Simulation summary

## In6N4PAs (P3m1), P_In^0 (site 2 of 6), 36-site supercell
HSE06 hybrid DFT results
theoretical energy gap between occupied and unoccupied states: 0.078 eV
highest spin moment of any atom: 0.000 Bohr magnetons

## ordered GaAs0.5Sb0.5 (Cm), Al_Ga (site 4 of 8), 1 out of 24
HSE06 hybrid DFT results
remark: doubtful: the cell isn't fully relaxed
theoretical energy gap between occupied and unoccupied states: 0.153 eV

## AgSn2As3 (Cc), In_Sn (site 2 of 2), 1 out of 12
optB88-vdW results
theoretical energy gap between occupied and unoccupied states: 0.000 eV

## D019 Ti3Al, Li_Ti, 1 out of 18
WC results
theoretical energy gap between occupied and unoccupied states: 0.000 eV

## ZrW2O8, As_O (1-fold site) in a sheet, 1 out of 24
HSE12s results
theoretical energy gap between occupied and unoccupied states: 1.266 eV
net magnetic moment of the simulation cell (spin only): 1 Bohr magnetons
highest spin moment of any atom: 0.406 Bohr magnetons

## Cd2Hg2Zn3Te7 (Cm)
DFT (PBEsol) results
theoretical energy gap between occupied and unoccupied states: 0.153 eV

## In3Al3N5P (Cm), Ga_Al (site 2 of 3), 1 out of 9
HSE06 hybrid DFT results
theoretical energy gap between occupied and unoccupied states: 0.000 eV

## Na2InRhO4 (P2/m), Cd_In, 1 out of 4
HSE06 hybrid DFT results
remark: doubtful: the k-mesh, or the interpolation on it, may be too coarse
theoretical energy gap between occupied and unoccupied states: 0.181 eV

## Li2BaNb2O7 (I4/mmm), neutral Nb-on-Li antisite, 24-atom cell
DD-RSH-CAM results
theoretical energy gap between occupied and unoccupied states: 0.000 eV

## InGaS3 (P61), Ir_In, 1 out of 6
r²SCAN+D3(BJ) results
theoretical energy gap between occupied and unoccupied states: 0.066 eV

## Ga6Al2P5Sb3 (R3m), P_Al^0 (site 2 of 2), 48-site supercell
DFT (PBEsol) results
theoretical energy gap between occupied and unoccupied states: 0.000 eV

## Cs2NaAuF6 (I4/mmm)
DD-RSH-CAM results
theoretical energy gap between occupied and unoccupied states: 6.391 eV